Simulation summary

water-only wet etch step on an oxidized Hf nitride surface (cluster Hf(OH)3-NHHf(OH)3, Hf-N bond hydrolyzed), hydrolytic cleavage in neat water with 3 additional explicit waters
functional: LC-ωPBE-D3(BJ)/SMD//B3LYP-D4
remark: this method missed its lab check; the metal has fewer neighbors than in many solids, so may react far more easily than its film; the metal may hold too few waters; ωB97M-V's barriers on metals are below measured ones; forms with a further bridge, which can be much lower, were left out
Gibbs energy barrier at 25 °C (largest rise from the reactants or any minimum reached first): 71.9 kJ/mol
log10 of the Eyring rate per bond in s⁻¹ (25 °C, in pure water): 0.2

wurtzite aluminum nitride (P63mc), Ti–Si defect pair (Ti_{Al}–Si_{Al}), charge +1, spin 1/2, about C1 symmetry, nucleus: Al with 4 N at 1.88 to 1.89 Å, 3.13 Å from the atom with the most spin
functional: DD-PBE0 on HSE06 geometries
remark: the isotropic part lacks core polarization
isotropic ²⁷Al hyperfine coupling a: 8.94 MHz
axial ²⁷Al hyperfine coupling b (A∥ = a + 2b): 1.12 MHz

Rh(C2H4)2(acac) adsorbed on Rh(100), acac: acetylacetonate
functional: detailed balance with unit sticking on r²SCAN+rVV10//rev-vdW-DF2
remark: the same calculation in rev-vdW-DF2 missed its lab check on binding energies
log10 of the desorption rate constant in s⁻¹ (200 °C): -20.3
log10 of the desorption rate constant in s⁻¹ (300 °C): -13.3
log10 of the desorption rate constant in s⁻¹ (400 °C): -8.4

α-cristobalite-type SiO2(101) with a surface fluorine concentration of 4.9 × 10¹⁸ atoms m⁻², Hf atom (bonded to 4 N, and to F of the surface) of intact adsorbed Hf(NEtMe)4, adsorption density 0.61 nm⁻²
functional: r²SCAN ΔSCF on r²SCAN+rVV10 geometries
remark: its lab check passed, but had no case like this; its calibration, in a metal, may not carry over; less sure for a transition metal in a compound
core-level Hf 4f7/2 binding energy (from the vacuum level of the adsorbate-free surface, calibrated to one measured line): 21.32 eV

beta-Ga2O3 (C2/m), Mo on Ga's site, on the Ga site with 6 O neighbours at a mean 2.00 Å, net spin 1 μB at charge +2 and 2 μB at charge +1
functional: DFT-r2SCAN
remark: the host also self-traps holes; such energies were too low in their lab check
vertical emission energy if radiative (hole capture at charge +1): 0.52 eV
vertical photoionization energy (hole release from charge +2): 2.33 eV

hexafluoroacetylacetone (enol) adsorbed on hydroxylated monoclinic HfO2(-111), with 2.3 terminal OH, 2.3 bridging OH and 2.3 H2O per nm², associative (non-dissociative) adsorption at 0.76 nm⁻²
functional: r²SCAN+rVV10
remark: at best metastable, as a reacted form is lower in r2SCAN+rVV10; a bond of the surface opens
shortest bond from adsorbate C to surface Hf: 2.57 Å
shortest bond from adsorbate C to surface O: 1.39 Å
shortest hydrogen bond (O-H···O, from the surface's H to the acceptor): 1.64 Å
largest change in C-C bond length on adsorption: 0.152 Å
largest change in C-O bond length on adsorption: 0.103 Å
largest change in C-F bond length on adsorption: 0.026 Å

surface decomposition of CH3NCH2* to CH3NCH* + H* on the Al termination of NiAl(100)
functional: optB88-vdW//rev-vdW-DF2
remark: the same calculation in rev-vdW-DF2 missed its lab check
activation barrier from the adsorbed reactant: 0.66 eV
energy of the transition state relative to the gas-phase reactant: -2.11 eV

adsorbed SiHCl3 on the Si-terminated (111) surface of C54-phase TiSi2 at a N(CH3)2 precoverage of 3.7 nm⁻², surface cell area 1.36 nm²
functional: RPBE//rev-vdW-DF2
remark: the same calculation in rev-vdW-DF2 missed its lab check on clean surfaces
adsorption energy (negative if bound): 0.25 eV

gas-phase dissociative electron attachment e⁻ + Te(NEtMe)2 → Te(NEtMe)⁻ + NEtMe
functional: CCSD(T)//ωB97X-D3(BJ)
remark: not checked against measurements
thermochemical threshold energy at 0 K: 0.13 eV

gaseous MgCl(NEtMe)⁺, doublet, cation of: chloro(ethylmethylamido)magnesium
functional: ωB97X-D3(BJ)
Mg-Cl distance: 2.135 Å
Mg-N distance: 2.047 Å
Cl-Mg-N angle: 173 degrees

[Ba(C5H7O2)(H2O)7]+ (solvent: water), distorted capped square antiprismatic, singlet, ligand bound by 2 carbonyl O; ligand, in any protonation state: acetylacetonate
functional: B3LYP-D4/C-PCM with no outer waters
O-H bond length of the most positive H: 0.970 Å
zero-point energy: 718.2 kJ/mol
coordination number of Ba: 9

β-Si3N4(0001) with 6.0 OH and 6.0 NH per nm², after replacing 2.0 OH per nm² by Br, 1.50 nm² cell
functional: HSE06//r²SCAN+rVV10
remark: the starting surface has a lower form
shift of the vacuum level from the unmodified surface (against the potential deep in the slab): -0.12 eV

rutile titanium dioxide, Pt at the Ti position (Pt_{Ti}), total magnetic moment 1 μB for q = +1 and 0 μB for q = 0
functional: HISS + one-dimensional multiphonon theory with HSE06 coupling
remark: the carrier changes its orbital on the way; depends on the cell's size; the host also self-traps holes; from an extrapolated curve; near or past the s-wave limit, so it only shows fast capture; such values missed their lab check badly, and real capture can be far faster
direct multiphonon capture cross-section at 300 K (hole capture at charge 0): 2e-14 cm²

bare Ru(0001), band of the bend of CH bonded to two C and Ru (mixed with the bend of CH bonded to two C; skeletal bend at CH bonded to two C and Ru; the 5th highest in wavenumber of 6 such; 2 modes per cell) at the reacting site before the step C5H5* + H* → CpH (earlier: CpH dissociates at a bond to H), 1.0 nm² cell
functional: rev-vdW-DF2
remark: such values missed their lab check in r2SCAN+rVV10
harmonic wavenumber (intensity-weighted mean): 759 cm-1

N penetration into stepped Mo(321), 5.4 at./nm² of adsorbed N (3 per simulation cell), surface-to-subsurface migration of the weakest-bound atom between its most stable sites, final depth up to 2.15 Å, others as surface spectators
functional: rev-vdW-DF2
remark: not checked against measurements; a whole plane shifted sideways, so it may depend on the slab's size; the highest saddle may be that of a move along the surface; the saddle leads to a state with another adatom moved
overall barrier (without zero-point energy): 1.76 eV
zero-point correction to the barrier: -0.02 eV
rate prefactor (300 °C): 7.5e+12 s⁻¹

m-zirconium dioxide, Mg–Cl defect pair (Mg_{Zr}–Cl_{O}), ground-state configuration in each charge state
functional: DFT-HSE06
remark: not checked against measurements
relaxation volume (charge -2, Fermi level at the valence band top): 8.9 Å³
relaxation volume (charge -2, Fermi level at the conduction band bottom): 10.0 Å³

aqueous-phase HCl attack cleaving the Sn–N linkage of the SnF3-NHSn(OH)3 cluster representing an oxidized tin nitride surface, 3 additional explicit water molecules, 1 M preassociated etchant, incoming ligand binds to the metal first
functional: LC-ωPBE-D3(BJ)/SMD//B3LYP-D4
remark: this method missed its lab check; no saddle was found, so a constrained structure stands in for it; includes the metal's uptake of water; the metal may hold too few waters; forms with a further bridge, which can be much lower, were left out
Gibbs energy of the second transition state relative to the separated reactants (Sn-N breaks, 25 °C): -110.3 kJ/mol

W at the Σ9 (221)[1-10] symmetric tilt grain boundary in fcc Ir, substituting for Ir, 2.25 solute atoms per nm²
functional: DFT-r2SCAN
shortest W-Ir distance: 2.64 Å
Bader charge of the W solute: 1.39 e
expansion normal to the boundary, relative to the clean one: 0.01 Å

clean W(110), surface W atom (bonded to 10 W, and to In of the adsorbate; level with the adsorbate-free surface's top heavy atom; one of 3 alike) beside the adsorbed product of the step InMe3 → InMe2* + Me*, adsorption density 0.88 nm⁻²
functional: RPBE ΔSCF on r²SCAN+rVV10 geometries
remark: its lab check passed, but had no case like this; the product may have lower forms
core-level W 4f7/2 binding energy (from the Fermi level, calibrated to one measured line): 31.16 eV
core-level W 4f7/2 binding-energy shift (relative to the substrate's own line): -0.23 eV

uncovered amorphous InGaZnO4 surface, etch step CHF3(g) → CHF2 (on 1 O) + F (on 1 Ga), with the surface's O-Ga parted (CHF3 breaking its C-F bond), 1.16 nm² surface cell
functional: r²SCAN+rVV10
remark: one patch of a glass that a learned potential made
Bader charge of the reacting O atom at the transition state: -1.23 e
Bader charge of the reacting Ga atom at the transition state: 1.99 e
Bader charge of the reacting C atom at the transition state: 1.71 e
Bader charge of the reacting F atom at the transition state: -0.74 e

an extra He atom in amorphous Ta2N, mean over cells, most stable site half filled in equilibrium with ideal He gas
functional: PBEsol on rescaled r²SCAN geometries
remark: not checked against measurements; a cell of the glass isn't fully settled; a most stable site has a host atom moved to another place, and a lower one may have been missed; a learned potential made the glass
log10 of the gas pressure in bar (25 °C): 29.0
log10 of the gas pressure in bar (100 °C): 24.4
log10 of the gas pressure in bar (400 °C): 16.2

a-C:H with 36 at.% H (modeled as C96H54), reaction C=C + HBr → C(Br)-CH of one molecule with one C=C bond, at one 1.37 Å bond picked for a low product, with the attacked C bonded to 1 H and 2 C, and the double bond's other C to 3 C at angles of 108° and 127° to the bond, with the molecule beside it, before it reacts
functional: r²SCAN+rVV10
remark: the glass is a bond-switching model; other bonds change too; the molecule is no longer intact at the start
Bader charge of the attacked C: -0.08 e
Bader charge of the double bond's other C: 0.03 e
Bader charge of the molecule's Br: -0.76 e
Bader charge of the transferred H: 0.13 e

zinc-blende GaP (F-43m), Ti on Ga's site, charge +1, atom: Ga with 4 P at 2.35 to 2.39 Å, 3.9 Å from the defect
functional: DFT-r2SCAN
Bader charge of Ga (ground state): 0.80 e
change in the Bader charge of Ga (from the perfect crystal): 0.00 e

tantalum hemicarbide (P-3m1), vacancy-mediated Pt diffusion, substitutional on the Ta site, paired with V_Ta
functional: PBEsol on r²SCAN geometries
remark: not checked against measurements; activation energies built on it missed their lab check
migration barrier (within the (001) plane): 2.92 eV
upper bound on the migration barrier (in all three dimensions): 5.65 eV
top of the highest hop in which the guest moves (above the lowest guest-vacancy pair): 2.02 eV